Computed values

Formula	Space group	Theory	Crystal density [g/cm3]	Cohesive energy E_c [eV atom⁻¹]
In2GaAlN4	#82	r2SCAN	6.10	4.38